First-principles data

[r2SCAN] polar Pca2₁ phase of Hf0.5Zr0.5O2 with 3.12 cat.% Al and H on 1.56% of anion sites, stress-free, one quasi-random Zr16Hf15AlO63H cell, single domain, axis 1 the long one and 3 along the polarization as counted from fluorite (remark: not checked against measurements): elastic stiffness constant C11 = 356 GPa, elastic stiffness constant C22 = 392 GPa, elastic stiffness constant C33 = 384 GPa, elastic stiffness constant C23 = 128 GPa, elastic stiffness constant C13 = 103 GPa, elastic stiffness constant C12 = 136 GPa
[r2SCAN+rVV10] polar orthorhombic (Pca21) HfO2 with Sc on 6.25% of the cation sites and P on 6.25% of the cation sites, stress-free, one quasi-random Hf28Sc2P2O64 cell, single domain, axis 1 the long one and 3 along the polarization as counted from fluorite (remark: not checked against measurements): elastic stiffness constant C11 = 298 GPa, elastic stiffness constant C22 = 358 GPa, elastic stiffness constant C33 = 374 GPa, elastic stiffness constant C23 = 134 GPa, elastic stiffness constant C13 = 104 GPa, elastic stiffness constant C12 = 120 GPa
[LDA] wurtzite ZnO with Cd on 8.33% of the cation sites, (0001) film at +1% biaxial strain, one quasi-random Zn44Cd4O48 cell, single domain (remark: not checked against measurements): elastic stiffness constant C11 = 210 GPa, elastic stiffness constant C12 = 131 GPa, elastic stiffness constant C13 = 117 GPa, elastic stiffness constant C33 = 204 GPa, elastic stiffness constant C44 = 37 GPa
[r2SCAN+rVV10] Mg,Ta-codoped polar orthorhombic Hf0.5Zr0.5O2 (Pca2₁) with 6.25% Mg and 12.5% Ta on the cation sites, stress-free, one quasi-random Hf13Zr13Ta4Mg2O64 cell, single domain, axis 1 the long one and 3 along the polarization as counted from fluorite (remark: not checked against measurements): elastic stiffness constant C11 = 357 GPa, elastic stiffness constant C22 = 388 GPa, elastic stiffness constant C33 = 380 GPa, elastic stiffness constant C23 = 124 GPa, elastic stiffness constant C13 = 98 GPa, elastic stiffness constant C12 = 137 GPa
[PBEsol] o-ZrO2 (Pca2_1) anion-codoped with N (3.12% of the anion sites) and Cl (3.12% of the anion sites), stress-free, Zr32O60N2Cl2 cell, single domain, axis 1 the long one and 3 along the polarization as counted from fluorite (remark: not checked against measurements): elastic stiffness constant C11 = 354 GPa, elastic stiffness constant C22 = 352 GPa, elastic stiffness constant C33 = 349 GPa, elastic stiffness constant C23 = 121 GPa, elastic stiffness constant C13 = 103 GPa, elastic stiffness constant C12 = 140 GPa
[PBEsol] AlN (wurtzite), In content 16.7% and La content 16.7% of cation sites, stress-free, one quasi-random Al32In8La8N48 cell, single domain (remark: not checked against measurements): elastic stiffness constant C11 = 240 GPa, elastic stiffness constant C12 = 118 GPa, elastic stiffness constant C13 = 97 GPa, elastic stiffness constant C33 = 266 GPa, elastic stiffness constant C44 = 64 GPa
[PBEsol] Y–Ce co-doped polar o-phase HfO2 (Pca2_1) with Y on 6.25% and Ce on 3.12% of cation sites, compensated by vacancies on 1.56% of O sites, stress-free, one quasi-random Hf29Y2CeO63 cell, single domain, axis 1 the long one and 3 along the polarization as counted from fluorite (remark: not checked against measurements): elastic stiffness constant C11 = 365 GPa, elastic stiffness constant C22 = 377 GPa, elastic stiffness constant C33 = 375 GPa, elastic stiffness constant C23 = 127 GPa, elastic stiffness constant C13 = 119 GPa, elastic stiffness constant C12 = 146 GPa
[r2SCAN] polar orthorhombic (Pca21) Hf0.25Zr0.75O2 with Si on 6.25% of the cation sites, stress-free, one quasi-random Zr23Hf7Si2O64 cell, single domain, axis 1 the long one and 3 along the polarization as counted from fluorite (remark: not checked against measurements; a more distorted form of the stress-free polar phase is lower): elastic stiffness constant C11 = 263 GPa, elastic stiffness constant C22 = 381 GPa, elastic stiffness constant C33 = 368 GPa, elastic stiffness constant C23 = 137 GPa, elastic stiffness constant C13 = 72 GPa, elastic stiffness constant C12 = 116 GPa
[r2SCAN] Ca,Ta-codoped polar orthorhombic HfO2 (Pca2₁) with 3.12% Ca and 6.25% Ta on the cation sites, stress-free, one quasi-random Hf29Ta2CaO64 cell, single domain, axis 1 the long one and 3 along the polarization as counted from fluorite (remark: not checked against measurements): elastic stiffness constant C11 = 372 GPa, elastic stiffness constant C22 = 406 GPa, elastic stiffness constant C33 = 399 GPa, elastic stiffness constant C23 = 130 GPa, elastic stiffness constant C13 = 107 GPa, elastic stiffness constant C12 = 142 GPa
[LDA] Ca-doped wurtzite ZnS with Ca on 8.33% of cation sites, stress-free, one quasi-random Zn44Ca4S48 cell, single domain (remark: not checked against measurements): elastic stiffness constant C11 = 121 GPa, elastic stiffness constant C12 = 65 GPa, elastic stiffness constant C13 = 54 GPa, elastic stiffness constant C33 = 117 GPa, elastic stiffness constant C44 = 26 GPa